formula & space group & case & functional & result \\
\hline
V$_7$Ir intermetallic & I4/mmm & - & HISS & density of states within about 0.4 eV of the Fermi energy 0.737 states/eV per atom \\
V2CoNi5 & I4/mmm & - & PBEsol & density of states within about 0.4 eV of the Fermi energy 1.161 states/eV per atom; spin polarization near E$_F$ 26.55 %; Voigt–Reuss–Hill shear modulus 114.8 GPa; E$_{VRH}$ 297.7 GPa; highest spin moment of any atom 0.460 μ_B; excess enthalpy over a mechanical mixture of Pm$\bar{3}$m VCo$_3$ and Pm$\bar{3}$m VNi$_3$ -18.02 meV atom⁻¹ \\
cesium zinc chloride Cs$_2$ZnCl$_5$ & P4/mmm & - & PBEsol & density of states within about 0.4 eV of the Fermi energy 1.068 states/eV per atom \\
magnesium scandium indium nitride MgSc$_2$InN & P4/mmm & neutral H interstitial ($\mathrm{H_{i}}$), 30 atoms per supercell & PBEsol & density of states within about 0.4 eV of the Fermi energy 0.261 states/eV per atom \\